DFT results

formula; space group; case; method; remark; result
SnO2 (P42/mnm) heavily doped with Nb to 1.1×10²¹ cm⁻³ (4.17% substitution of Sn); -; neutral dopants arranged periodically, fixed undoped r2SCAN cell, without spin-orbit interaction; TASK on r2SCAN geometries; "the same calculation in HSE06 missed its lab check; dopant states pin the Fermi level, so the carrier count is an estimate"; "optical effective mass along the c axis (undoped host, rigid bands, same electron concentration) 0.253 mₑ; optical effective mass normal to c of the undoped host at the same electron density in the rigid-band approximation 0.308 mₑ"
monoclinic WO3; P2_1/c; boron substituting for oxygen (B(O)), 4e Wyckoff site, 2 W neighbours, mean distance 1.91 Å; HSE06; "a lower state may be missing; a less sure level; may be too shallow; an unsure finite-size correction; the host's gap is unsure"; "trap level Et − Ev (5+/4+) 2.80 eV; trap depth Ec − Et (5+/4+) 0.30 eV"
alpha-Ge; -; vacancy–hydrogen complex (V(Ge)–H(i)), total magnetic moment 1 μB for q = -2 and 0 μB for q = -3; r2SCAN + one-dimensional multiphonon theory with HSE06 coupling; "less sure for a partly filled level; one charge would lose its carrier to a band; depends on the cell's size; other routes probably dominate; such values missed their lab check badly, and real capture can be far faster"; σn(T = 300 K) for direct multiphonon capture of an electron at a defect of charge -2 2e-19 cm²
amorphous HfO2 on amorphous SiO2; -; interface no. 2; HSE06; "one small model of the interface; this method missed its lab check"; "valence-band-edge difference, amorphous HfO2 minus amorphous SiO2 0.46 eV; CBO, CBM of a-SiO2 minus CBM of a-HfO2 1.45 eV"
3-layer MoS2 with AbA CaC AcA stacking; -; sites labeled bottom to top, uppercase for anions and lowercase for cations; LDA; not checked against measurements; "interplanar spacing across the van der Waals gap between layers 1 and 2 from the bottom 2.895 Å; interplanar spacing across the van der Waals gap between layers 2 and 3 from the bottom 2.929 Å"
melt-quenched amorphous InGaZnO4 (quench rate 270 K/ps); -; "In atom (with a share of the trapped electrons; neighbours O at 2.12, 2.23, 2.38 and 2.51 Å; nearest metal Zn at 2.80 Å; 2.46 Å from the defect) at interstitial H (charge -1; as a hydroxyl; nearest metals Ga at 2.4 Å, In at 2.5 Å, Zn at 2.6 Å, In at 2.7 Å and Zn at 2.7 Å)"; HSE06 on r2SCAN geometries; "such values missed their lab check, which had only other elements; a learned potential made the glass; it may ionize in a larger cell; metals trap two of the electrons, and in HSE06 such forms are almost never as stable as charge +1; includes a lasting rearrangement of the glass"; "C_Q (e²qQ/h) of ¹¹⁵In -352 MHz; quadrupolar asymmetry parameter ηQ 0.38"
*CH3NCCH2 + *O → *CH3NCCH + *OH on Ru(10-11); -; -; optB88-vdW//rev-vdW-DF2; the same calculation in rev-vdW-DF2 missed its lab check; activation barrier with respect to the separately adsorbed reactants 1.53 eV
H at an O vacancy site in amorphous Ga Zn oxide with Ga and Zn in the atomic ratio 1:1; -; average of 8 sites, each surrounded by 2 Ga + 1 Zn; HSE06; "a learned potential made the glass; not checked against measurements"; "reaction energy per H for filling the vacancy from H2 gas (negative = favorable), charge state 0 when empty and +1 when filled, Fermi level at the CBM 0.29 eV; reaction energy per H for filling the vacancy from H2 gas (negative = favorable), charge state +2 when empty and +1 when filled, Fermi level at the CBM -1.09 eV"
c-Si; -; vacancy–oxygen complex (V(Si)–O(i)), lowest-energy configuration for each charge state; HSE06; -; "formation enthalpy change ΔHf of the defect (q = -1, EF = E_VBM) at -1.5% hydrostatic volumetric strain -117 meV; formation enthalpy change ΔHf of the defect (q = -1, EF = E_VBM) at +1.5% hydrostatic volumetric strain 100 meV; E_f(ε) − E_f(0) for charge state q = -1 with EF at the VBM, biaxial strain ε = +2% in the (001) plane, most favorable orientation -174 meV; ΔE_form (-1% strain, uniaxial stress ∥ [110], q = -1, EF at VBM, most stable orientation) -246 meV; ΔE_form (+1% strain, uniaxial stress ∥ [110], q = -1, EF at VBM, most stable orientation) -38 meV"
pristine Mo(110); -; "bis(ethylcyclopentadienyl)ruthenium adsorbed on a full inhibitor layer of butanethiol (bound by BuSH → C4H9S* + ½ H2; 5.9 per nm²), 1.54 nm² supercell, gas pressure 10 Pa"; transition-state theory on optB88-vdW//r2SCAN+rVV10; "not checked against measurements; with estimated vibrations"; log10(equilibrium coverage) of the molecularly adsorbed species at 250 °C, as a fraction of sites and with reactions neglected -8.9
hydroxylated monoclinic HfO2(001), with 7.6 bridging OH per nm²; -; reaction O-H* + AlMe2(OiPr) → O-AlMe(OiPr)* + CH4 (first ligand exchange), simulation box cross-sectional area: 1.06 nm2; RPBE//r2SCAN+rVV10; not checked against measurements; "reactant adsorption energy (negative if bound) -0.73 eV; final-state energy with the by-product desorbed, referenced to the isolated reactants -1.35 eV; ΔE from infinitely separated reactants to infinitely separated products for the best of the sites tested -2.67 eV; energy of the adsorbed products relative to the separated reactants, prior to desorption -1.27 eV; E_des of the gas-phase product -0.08 eV"
orthorhombic CaSi; Cmcm; silicon self-interstitial (Si(i)); PBEsol; "the same calculation in r2SCAN missed its lab check on diffusion in compounds; a lower path may exist"; "migration barrier along the a axis 0.33 eV; Ea for diffusion ∥ a, including the formation energy, stoichiometric material at 300 °C 2.77 eV; migration barrier along b 0.33 eV; total diffusion barrier along the b axis including defect formation, at stoichiometry and 300 °C 2.77 eV; activation energy for migration along [001] 0.11 eV; Ea of diffusion along [001], formation energy included, stoichiometric material at 300 °C 2.55 eV"
pair of neutral Li and Si atoms in vacuum; -; energetically lowest electronic state obtained; scalar-relativistic r2SCAN; -; "highest occupied orbital eigenvalue εH at 1.2 Å -4.50 eV; highest occupied orbital eigenvalue εH at 1.3 Å -4.32 eV; highest occupied orbital eigenvalue εH at 1.4 Å -3.96 eV; highest occupied orbital eigenvalue εH at 1.5 Å -4.15 eV; highest occupied orbital eigenvalue εH at 1.6 Å -4.33 eV; highest occupied orbital eigenvalue εH at 1.8 Å -4.59 eV"
pristine TiN(100); -; "reaction Ru(PhEt)(Et-chd) → Ru(PhEt)* + Et-chd* (Ru(PhEt)(Et-chd) = (1-ethyl-1,4-cyclohexadiene)(ethylbenzene)ruthenium) at a full inhibitor layer of ethanol (bound by EtOH → C2H5O* + ½ H2; 6.7 per nm²), 1.78 nm² of surface per supercell"; optB88-vdW//r2SCAN+rVV10; "not checked against measurements; a surface atom is drawn up, over an unknown barrier; from a constrained structure, not a true saddle; its electronic state is in doubt"; activation energy Ea referenced to the adsorbed state 6.80 eV
a-InGaZnO (In:Ga:Zn = 3:1:1); -; "In atom (neighbours O at 2.10, 2.13, 2.18, 2.18 and 2.21 Å; nearest metal Ga at 3.00 Å; 2.24 Å from the defect) at an O vacancy (charge +1; the missing O was bonded to 4 In; nearest metals In at 2.1 Å, In at 2.2 Å, In at 2.6 Å, In at 2.6 Å and In at 3.7 Å)"; r2SCAN; "a learned potential made the glass; it may ionize in a larger cell; this form is never the stable one in HSE06"; "s-like net spin within the atom's PAW radius 0.028 electrons; np↑ − np↓ within the atomic PAW sphere 0.019 electrons; d contribution to the atomic spin moment inside the PAW sphere 0.005 electrons"
a-InGaZnO (In:Ga:Zn = 5:1:6); -; "O atom (bonded to 1 In and 3 Zn; 2.84 Å from the defect) at an O vacancy (charge 0; the missing O was bonded to 1 In and 3 Zn; nearest metals In at 1.5 Å, Zn at 1.8 Å, Zn at 1.9 Å, Zn at 2.6 Å and Zn at 3.0 Å)"; r2SCAN; "such values missed their lab check; a learned potential made the glass"; "C_Q (e²qQ/h) of ¹⁷O 1.15 MHz; quadrupolar asymmetry parameter ηQ 0.43"